Calculated properties

1. InAs1−xSbx (x = 0.3125)–In0.5Ga0.5As0.75Sb0.25 heterointerface on GaSb(001): HSE06 + spin-orbit coupling band offset CBM(In0.5Ga0.5As0.75Sb0.25) − CBM(InAs0.6875Sb0.3125) 0.022 eV, band offset VBM(InAs0.6875Sb0.3125) − VBM(In0.5Ga0.5As0.75Sb0.25) 0.032 eV, calculated energy gap of InAs0.6875Sb0.3125 0.097 eV
2. In0.3125Al0.4375Ga0.25N–InxAl1−xN (x = 0.3125) heterointerface on Mg0.25Zn0.75O(10−10): HSE06 + spin-orbit coupling (remark: the electron barrier from the first layer into the second missed its lab check) band offset CBM(In0.3125Al0.6875N) − CBM(In0.3125Al0.4375Ga0.25N) 0.219 eV
3. Cd0.875Mg0.125S0.875Te0.125/In0.1875Al0.8125P0.5Sb0.5 on InP(110): HSE06 + spin-orbit coupling (remark: this method failed a lab check: barrier for electrons) band offset CBM(In0.1875Al0.8125P0.5Sb0.5) − CBM(Cd0.875Mg0.125S0.875Te0.125) 0.804 eV
4. GaP1−xSbx (x = 0.6875)–Zn0.5Cd0.125Mg0.375Se heterointerface on InP(110): HSE06 + spin-orbit coupling (remark: this method failed a lab check: barrier for electrons) band offset CBM(Zn0.5Cd0.125Mg0.375Se) − CBM(GaP0.3125Sb0.6875) -0.287 eV
5. CdSe–In0.75Ga0.25P0.375Sb0.625 heterointerface on GaSb(110): HSE06 + spin-orbit coupling (remark: this method failed a lab check: barrier for electrons) band offset CBM(In0.75Ga0.25P0.375Sb0.625) − CBM(CdSe) 0.312 eV
6. In0.6875Ga0.3125As0.25Sb0.75–InAs1−xSbx (x = 0.375) heterointerface on In0.1875Al0.8125Sb(001): HSE06 + spin-orbit coupling (remark: a layer has next to no gap) band offset CBM(InAs0.625Sb0.375) − CBM(In0.6875Ga0.3125As0.25Sb0.75) -0.311 eV, calculated energy gap of In0.6875Ga0.3125As0.25Sb0.75 0.113 eV, calculated energy gap of InAs0.625Sb0.375 0.014 eV
7. In0.375Al0.625N/In0.1875Ga0.8125N on In0.1875Ga0.8125N(10−10): HSE06 + spin-orbit coupling (remark: the electron barrier from the first layer into the second missed its lab check) band offset CBM(In0.1875Ga0.8125N) − CBM(In0.375Al0.625N) -0.131 eV
8. Ge/Si0.65625Ge0.21875Sn0.125 on Ge(001): HSE06 + spin-orbit coupling (remark: the electron barrier from the first layer into the second missed its lab check) band offset CBM(Si0.65625Ge0.21875Sn0.125) − CBM(Ge) -0.243 eV
9. In0.0625Al0.5Ga0.4375As–InxAl1−xP (x = 0.4375) heterointerface on GaAs(110): HSE06 + spin-orbit coupling band offset CBM(In0.4375Al0.5625P) − CBM(In0.0625Al0.5Ga0.4375As) -0.180 eV
10. Zn0.8125Cd0.1875S0.625Se0.375–In0.4375Al0.5625As0.375P0.625 heterointerface on Ge(110): HSE06 + spin-orbit coupling (remark: this method failed a lab check: barrier for electrons) band offset CBM(In0.4375Al0.5625As0.375P0.625) − CBM(Zn0.8125Cd0.1875S0.625Se0.375) 0.288 eV
11. Al0.75Ga0.25As0.25Sb0.75/Al0.25Ga0.75As0.375Sb0.625 on InP(110): HSE06 + spin-orbit coupling band offset CBM(Al0.25Ga0.75As0.375Sb0.625) − CBM(Al0.75Ga0.25As0.25Sb0.75) 0.041 eV, calculated energy gap of Al0.25Ga0.75As0.375Sb0.625 1.047 eV
12. InxAl1−xAs (x = 0.6875)–Al0.1875Ga0.8125As0.375Sb0.625 heterointerface on InAs(001): HSE06 + spin-orbit coupling band offset CBM(Al0.1875Ga0.8125As0.375Sb0.625) − CBM(In0.6875Al0.3125As) 0.342 eV, calculated energy gap of Al0.1875Ga0.8125As0.375Sb0.625 0.611 eV
13. Al0.6875Ga0.3125As/In0.1875Al0.8125As0.1875P0.8125 on GaAs(001): HSE06 + spin-orbit coupling band offset CBM(In0.1875Al0.8125As0.1875P0.8125) − CBM(Al0.6875Ga0.3125As) -0.322 eV
14. Hg0.0625Mg0.9375S0.9375Te0.0625–InxAl1−xP (x = 0.4375) heterointerface on Ge(110): HSE06 + spin-orbit coupling (remark: this method failed a lab check: barrier for electrons) band offset CBM(In0.4375Al0.5625P) − CBM(Hg0.0625Mg0.9375S0.9375Te0.0625) -0.007 eV
15. ZnSe1−xTex (x = 0.1875)–In0.0625Al0.4375Ga0.5P0.75Sb0.25 heterointerface on Ge(110): HSE06 + spin-orbit coupling (remark: this method failed a lab check: barrier for electrons) band offset CBM(In0.0625Al0.4375Ga0.5P0.75Sb0.25) − CBM(ZnSe0.8125Te0.1875) 0.155 eV
16. In0.5Al0.5P/GaAs on AlP0.625Sb0.375(001): HSE06 + spin-orbit coupling band offset CBM(GaAs) − CBM(In0.5Al0.5P) -0.303 eV [experimental value: the interface of GaAs with In0.5Al0.5P: conduction band offset 0.31 eV (In0.5Al0.5P's edge is the higher)]
17. In0.5625Al0.4375P/AlAs0.875P0.125 on In0.5625Al0.4375P(001): HSE06 + spin-orbit coupling band offset CBM(AlAs0.875P0.125) − CBM(In0.5625Al0.4375P) -0.218 eV
18. In0.5Ga0.5As/Al0.5625Ga0.4375P0.375Sb0.625 on InP(001): HSE06 + spin-orbit coupling (remark: the electron barrier from the first layer into the second and hole barrier from the first layer into the second missed their lab checks) band offset CBM(Al0.5625Ga0.4375P0.375Sb0.625) − CBM(In0.5Ga0.5As) 0.941 eV
19. BaTiO3–KNbO3 heterointerface on SrTiO3(001): a dielectric-dependent hybrid + spin-orbit coupling (remark: this method failed a lab check: barrier for electrons) band offset CBM(KNbO3) − CBM(BaTiO3) -0.449 eV
20. InAs0.75P0.25/In0.625Ga0.375As0.6875Sb0.3125 on InAs0.75P0.25(001): HSE06 + spin-orbit coupling band offset CBM(In0.625Ga0.375As0.6875Sb0.3125) − CBM(InAs0.75P0.25) 0.099 eV, calculated energy gap of In0.625Ga0.375As0.6875Sb0.3125 0.245 eV
21. In0.375Al0.3125Ga0.3125P–GaAs1−xPx (x = 0.4375) heterointerface on GaAs(001): HSE06 + spin-orbit coupling band offset CBM(GaAs0.5625P0.4375) − CBM(In0.375Al0.3125Ga0.3125P) 0.008 eV
22. InxAl1−xP (x = 0.4375)–Ge heterointerface on GaAs(110): HSE06 + spin-orbit coupling (remark: this method failed a lab check: barrier for electrons) band offset CBM(Ge) − CBM(In0.4375Al0.5625P) -0.166 eV
23. In0.6875Al0.3125As0.6875Sb0.3125–In0.3125Ga0.6875As0.3125Sb0.6875 heterointerface on InAs(001): HSE06 + spin-orbit coupling band offset CBM(In0.3125Ga0.6875As0.3125Sb0.6875) − CBM(In0.6875Al0.3125As0.6875Sb0.3125) 0.047 eV, calculated energy gap of In0.3125Ga0.6875As0.3125Sb0.6875 0.342 eV
24. InxAl1−xP (x = 0.4375)–AlxGa1−xAs (x = 0.875) heterointerface on GaAs(110): HSE06 + spin-orbit coupling band offset CBM(Al0.875Ga0.125As) − CBM(In0.4375Al0.5625P) 0.037 eV